DFT results

Ge(SH)2S (space group Imm2) by r²SCAN+rVV10 => cell volume per atom 18.3 Å^3/atom
La<sub>2</sub>PdAgZn<sub>4</sub> (space group #38) by r²SCAN => plasma frequency 3.61 eV, rms band velocity at the Fermi level 4.66 ×10⁵ m/s, ρ<sub>0</sub> × λ 18.9 ×10⁻¹⁶ Ω m², lowest plasma frequency ω<sub>p</sub> 3.03 eV, largest intraband plasma frequency 4.09 eV, ρ × λ (best axis) 15.4 ×10⁻¹⁶ Ω m²
V<sub>6</sub>NiSi (space group #200) by r²SCAN => formation energy from the elements -0.31 eV/atom
CaLa<sub>5</sub>N<sub>6</sub> (space group #12) by r²SCAN => formation energy from the elements -1.37 eV/atom